First-principles data

IrAsS (Pca21), at 600 K by DFT-r2SCAN -> lattice thermal conductivity within one 100 nm grain (a) 8.9 W/(m K), lattice thermal conductivity within one 100 nm grain (b) 8.2 W/(m K), lattice thermal conductivity within one 100 nm grain (c) 9.3 W/(m K)
kyawthuite (BiSbO₄), at 600 kelvin by DFT-r2SCAN -> lattice thermal conductivity within one 100 nm grain (a) 2.4 W/(m K), lattice thermal conductivity within one 100 nm grain (b) 1.6 W/(m K), lattice thermal conductivity within one 100 nm grain (c) 2.5 W/(m K)
BaEr₂NiO₅ (Immm), at 300 kelvin by r2SCAN+U -> lattice thermal conductivity within one 100 nm grain (a) 3.3 W/(m K), lattice thermal conductivity within one 100 nm grain (b) 3.0 W/(m K), lattice thermal conductivity within one 100 nm grain (c) 2.2 W/(m K)
SmEr₃S₆ (P2₁/m), at 300 kelvin by DFT-r2SCAN -> lattice thermal conductivity within one 100 nm grain (a) 1.6 W/(m K), lattice thermal conductivity within one 100 nm grain (b) 3.2 W/(m K), lattice thermal conductivity within one 100 nm grain (c) 2.0 W/(m K)
matlockite-type BiOCl, at 600 kelvin by r2SCAN+rVV10 -> lattice thermal conductivity within one 100 nm grain (a) 2.3 W/(m K), lattice thermal conductivity within one 100 nm grain (b) 2.3 W/(m K), lattice thermal conductivity within one 100 nm grain (c) 0.56 W/(m K)
Sr₃GeO₅ (P4/ncc), at 300 kelvin by DFT-r2SCAN -> lattice thermal conductivity within one 100 nm grain (a) 2.1 W/(m K), lattice thermal conductivity within one 100 nm grain (b) 2.1 W/(m K), lattice thermal conductivity within one 100 nm grain (c) 1.8 W/(m K)
Ba₂Zr₆BCl₁₇ (I4/m), at 600 kelvin by r2SCAN+rVV10 -> lattice thermal conductivity within one 100 nm grain (a) 0.37 W/(m K), lattice thermal conductivity within one 100 nm grain (b) 0.37 W/(m K), lattice thermal conductivity within one 100 nm grain (c) 0.48 W/(m K)
Ca3AlSb3 (Pnma), at 600 K by r2SCAN+rVV10 -> lattice thermal conductivity within one 100 nm grain (a) 0.81 W/(m K), lattice thermal conductivity within one 100 nm grain (b) 1.2 W/(m K), lattice thermal conductivity within one 100 nm grain (c) 0.56 W/(m K)
Pd2P2O7 (C2/c), at 600 K by DFT-r2SCAN -> lattice thermal conductivity within one 100 nm grain (a) 3.0 W/(m K), lattice thermal conductivity within one 100 nm grain (b) 1.9 W/(m K), lattice thermal conductivity within one 100 nm grain (c) 2.2 W/(m K)
SrMnSbF (P4/nmm), at 300 K by DFT-r2SCAN -> lattice thermal conductivity within one 100 nm grain (a) 3.2 W/(m K), lattice thermal conductivity within one 100 nm grain (b) 3.2 W/(m K), lattice thermal conductivity within one 100 nm grain (c) 1.9 W/(m K)
ZrSnO₄ (Cmmm), at 300 kelvin by DFT-r2SCAN -> lattice thermal conductivity within one 100 nm grain (a) 13 W/(m K), lattice thermal conductivity within one 100 nm grain (b) 15 W/(m K), lattice thermal conductivity within one 100 nm grain (c) 22 W/(m K)
CeMo6S8 (R-3), at 300 K by DFT-r2SCAN (remark: metallic, and in good metals electrons carry most of the heat; the lattice part leaves out scattering by electrons, so may be too high) -> lattice thermal conductivity within one 100 nm grain (a) 2.1 W/(m K), lattice thermal conductivity within one 100 nm grain (b) 2.1 W/(m K), lattice thermal conductivity within one 100 nm grain (c) 2.8 W/(m K)